Computed values

Q: What does r2SCAN+rVV10 give for wurtzite-derived Zn₂PN₃?
A: The E_f is -0.6 eV atom⁻¹.

Q: What does r2SCAN+rVV10 give for PbZrO₄ (#88)?
A: The E_f is -2.4 eV atom⁻¹.

Q: What does r2SCAN+rVV10 give for CdAlSbTe (R3m) (no spin)?
A: The E_f is -0.4 eV atom⁻¹.

Q: What does r2SCAN give for Na6WN4 (P42/nmc)?
A: The E_f is -0.4 eV atom⁻¹.

Q: What does r2SCAN+rVV10 give for Ba₃Te₄O₁₁ (#2)?
A: The E_f is -2.0 eV atom⁻¹.

Q: What does rev-vdW-DF2 give for SbS₇F₄₈ (#229)?
A: The E_f is -1.8 eV atom⁻¹.

Task: estimate the r2SCAN result for Cs₂CaI₄ (#139).
Answer: E_f -1.8 eV atom⁻¹

Task: estimate the HSE06+D3 result for Al₂SnTe (#122).
Answer: E_f -0.1 eV atom⁻¹

Q: What does r2SCAN+rVV10 give for NbIn₃₁Sn₁₆S₁₆ (#3)?
A: The E_f is -0.3 eV atom⁻¹.

Q: What does r2SCAN give for Pt₁₅Sc₁₆WO₅₆ (#166)?
A: The E_f is -2.2 eV atom⁻¹.

Q: What does r2SCAN+rVV10 give for AsSeS₅ (#1)?
A: The E_f is 0.0 eV atom⁻¹.

Q: What does r2SCAN give for Pt17Zn4Sb2Cl (P4mm) (no spin)?
A: The E_f is -0.2 eV atom⁻¹.